First-principles data

CdSbS2Br (space group C2/m, No. 12) | r²SCAN | ⟨d_NN⟩ (Sb site, 5-fold coordination): 2.744 Å